Simulation summary

Fe3AlO6 (R3), -1.6% uniaxial strain along [0001] by PBE => a 4.996 Å, unit-cell edge length c 13.49 Å, density ρ 4.963 g/cm^3, mean NN distance 1.911 Å, minimum distance from Al to its nearest neighbors 1.883 Å, largest Al–ligand distance in the first coordination shell 1.978 Å
Mo3CoB3 (Cmcm) by PBE => a 3.164 Å, lattice parameter b 8.454 Å, unit-cell edge length c 10.78 Å
CaBrCl (P2/m), -2.4% biaxial strain in the (001) plane by PBEsol => a 6.369 Å, lattice parameter b 4.121 Å, unit-cell edge length c 6.739 Å, density ρ 2.926 g/cm^3, mean NN distance 2.761 Å, minimum distance from Br to its nearest neighbors 2.841 Å
Cd<sub>3</sub>ZnSe<sub>4</sub> (#215) by PBEsol => a 5.972 Å, density ρ 5.602 g/cm^3, mean NN distance 2.524 Å
NbWSe4, sheet by r²SCAN => a 3.408 Å, lattice parameter b 5.894 Å, mean NN distance 2.549 Å, vertical distance between the top and bottom atoms 3.382 Å
Ta<sub>2</sub>WMoS<sub>8</sub> (#8) by PBE+D3(BJ) => a 24.55 Å, lattice parameter b 3.233 Å, unit-cell edge length c 5.606 Å, density ρ 6.882 g/cm^3, mean NN distance 2.421 Å, angle β between the conventional lattice vectors a and c 103.1 deg
CoPd (#65), +1% uniaxial strain along [001] by PBEsol => a 5.228 Å, lattice parameter b 10.47 Å, unit-cell edge length c 3.710 Å, density ρ 10.82 g/cm^3, mean NN distance 2.522 Å, minimum distance from Co to its nearest neighbors 2.492 Å
W<sub>2</sub>MoReTe<sub>8</sub> (#6), +0.8% uniaxial strain along [100] by PBE+D3(BJ) => a 6.346 Å, lattice parameter b 3.440 Å, unit-cell edge length c 13.57 Å, density ρ 9.407 g/cm^3, mean NN distance 2.719 Å, minimum distance from W to its nearest neighbors 2.708 Å